When the reaction CH2CO* → CH2C* + O* on Ru(0001) is calculated with rev-vdW-DF2, the C-O distance in the transition state (breaking bond) is 1.80 Å, the magnitude of the transition state's imaginary frequency (rigid slab) is 527 cm-1, the net Bader charge on the adsorbate in the transition state is -0.99 e and the zero-point correction to the forward barrier is -0.06 eV.